Task: estimate the result of a mean-field microkinetic model on RPBE//rev-vdW-DF2 (worse than guessing on published processes) for Ti(N(CH3)2)4/SiCl4/H2 thermal ALD of TiSi on the Si-terminated TiSi(210) surface (axes b < c < a) (doses: 10 Pa for 2 s then 100 Pa for 10 s then 100 Pa for 10 s, with 5 s purges) (remark: this model missed its lab check; growth from the precursor alone may be false; the model has no sink for the precursor's carbon, so any that stays limits growth; saturation is unsure, as dense layers rebuild the surface; no growth of TiSi; that may be false, as this functional puts deposition too far uphill).
Answer: net Si GPC at 100 °C 0.00 atoms/nm², net Ti GPC at 100 °C 0.00 atoms/nm², net Si GPC at 200 °C 0.00 atoms/nm², net Ti GPC at 200 °C 0.00 atoms/nm², net Si GPC at 300 °C 0.00 atoms/nm² and net Ti GPC at 300 °C 0.00 atoms/nm²

Q: What does a mean-field microkinetic model on RPBE//rev-vdW-DF2 (worse than guessing on published processes) give for thermal ALD of ZrSi2 on Si-terminated ZrSi2(021) (axes c < a < b) from Zr(N(CH3)2)3Cp, then Si2H6 (doses: 10 Pa for 2 s then 100 Pa for 10 s, with 5 s purges) (remark: this model missed its lab check; the model has no sink for the precursor's carbon, so any that stays limits growth; no growth of ZrSi2; that may be false, as this functional puts deposition too far uphill)?
A: The net Si GPC at 100 °C is 0.00 atoms/nm², the net Zr GPC at 100 °C is 0.00 atoms/nm², the net Si GPC at 200 °C is 0.00 atoms/nm², the net Zr GPC at 200 °C is 0.00 atoms/nm², the net Si GPC at 300 °C is 0.00 atoms/nm² and the net Zr GPC at 300 °C is 0.00 atoms/nm².

Task: estimate the result of a mean-field microkinetic model on RPBE//rev-vdW-DF2 (worse than guessing on published processes) for thermal ALD of TiSi2 on Si-terminated C49-TiSi2(021) (axes a < c < b) from Ti(CH3)2Cp2, then SiHCl3, then H2 (doses: 10 Pa for 2 s then 100 Pa for 10 s then 100 Pa for 10 s, with 5 s purges) (remark: this model missed its lab check; the model has no sink for the precursor's carbon, so any that stays limits growth; some by-products' volatility is assumed; no growth of TiSi2; that may be false, as this functional puts deposition too far uphill).
Answer: net Si GPC at 400 °C 0.00 atoms/nm² and net Ti GPC at 400 °C 0.00 atoms/nm²